Within HSE, the Hf<sub>Al</sub>-Ca<sub>Al</sub> associate in corundum (Al<sub>2</sub>O<sub>3</sub>) (charge -1, spin 1/2, about C3 symmetry, nucleus: Al with 6 O at 1.85 to 1.98 Å, 5.12 Å from the atom with the most spin, mean of 3 alike) (remark: the isotropic part lacks core polarization) is found to have a ²⁷Al isotropic hyperfine coupling constant of 1.81 MHz and an axial part b of the aluminum-27 hyperfine interaction (A∥ = A<sub>iso</sub> + 2b) of 0.20 MHz.
Sb on N's site in wurtzite AlN (P63mc) (charge +2, spin 1, about Cs symmetry, nucleus: Al with 3 N at 1.83 to 1.86 Å and 1 Sb at 2.48 Å, 2.48 Å from the atom with the most spin, mean of 2 alike) was studied in r2SCAN on HSE06 geometries (remark: the isotropic part lacks core polarization), where its ²⁷Al isotropic hyperfine coupling constant equals 2.22 MHz and its axial part b of the aluminum-27 hyperfine interaction (A∥ = A<sub>iso</sub> + 2b) equals 5.54 MHz.